Calculated properties

Q: What does r²SCAN give for Ca$_4$AgAuN$_2$ (calcium silver gold nitride) in Amm2?
A: The elastic stiffness C11 is 123 GPa, the elastic stiffness C12 is 30.3 GPa, the elastic stiffness C13 is 41.6 GPa, the elastic stiffness C22 is 117 GPa, the elastic stiffness C23 is 30.9 GPa and the elastic stiffness C33 is 99.8 GPa.